Simulation summary

tetragonal BaAg2Hg2O4 [#125], hole transport by HSE06 + SOC => Seebeck coefficient (1e+18 cm⁻³ doping, 300 K) 551 μV/K, Seebeck coefficient (1e+19 cm⁻³ doping, 300 K) 354 μV/K, Seebeck coefficient (1e+20 cm⁻³ doping, 300 K) 170 μV/K, Seebeck coefficient (1e+21 cm⁻³ doping, 300 K) 52 μV/K
H5As3O10 [P-1], electrons by r²SCAN + SOC => Seebeck coefficient (1e+18 cm⁻³ doping, 300 K) -414 μV/K, Seebeck coefficient (1e+19 cm⁻³ doping, 300 K) -223 μV/K, Seebeck coefficient (1e+20 cm⁻³ doping, 300 K) -74 μV/K
K2PdP2 [Cmcm], holes by HSE06 + SOC => Seebeck coefficient (1e+18 cm⁻³ doping, 300 K) 668 μV/K, Seebeck coefficient (1e+19 cm⁻³ doping, 300 K) 470 μV/K, Seebeck coefficient (1e+20 cm⁻³ doping, 300 K) 278 μV/K, Seebeck coefficient (1e+21 cm⁻³ doping, 300 K) 98 μV/K
ZrRhSb [F-43m], holes by HSE06 + SOC => Seebeck coefficient (1e+18 cm⁻³ doping, 300 K) 501 μV/K, Seebeck coefficient (1e+19 cm⁻³ doping, 300 K) 307 μV/K, Seebeck coefficient (1e+20 cm⁻³ doping, 300 K) 138 μV/K, Seebeck coefficient (1e+21 cm⁻³ doping, 300 K) 49 μV/K
orthorhombic PbZrO3 [#62], hole transport by HSE06 + SOC => Seebeck coefficient (1e+18 cm⁻³ doping, 300 K) 563 μV/K, Seebeck coefficient (1e+19 cm⁻³ doping, 300 K) 367 μV/K, Seebeck coefficient (1e+20 cm⁻³ doping, 300 K) 184 μV/K, Seebeck coefficient (1e+21 cm⁻³ doping, 300 K) 60 μV/K
spinel HgAl2Se4, conduction electrons by HSE06 + SOC => Seebeck coefficient (1e+18 cm⁻³ doping, 300 K) -182 μV/K, Seebeck coefficient (1e+19 cm⁻³ doping, 300 K) -56 μV/K
BaIn2Se2S2 [Cccm], holes by HSE06 + SOC => Seebeck coefficient (1e+18 cm⁻³ doping, 300 K) 503 μV/K, Seebeck coefficient (1e+19 cm⁻³ doping, 300 K) 309 μV/K, Seebeck coefficient (1e+20 cm⁻³ doping, 300 K) 143 μV/K, Seebeck coefficient (1e+21 cm⁻³ doping, 300 K) 59 μV/K
tetragonal ordered SrTe0.8Se0.2 [#139], conduction electrons by r²SCAN + SOC => Seebeck coefficient (1e+18 cm⁻³ doping, 300 K) -481 μV/K, Seebeck coefficient (1e+19 cm⁻³ doping, 300 K) -286 μV/K, Seebeck coefficient (1e+20 cm⁻³ doping, 300 K) -113 μV/K, Seebeck coefficient (1e+21 cm⁻³ doping, 300 K) -29 μV/K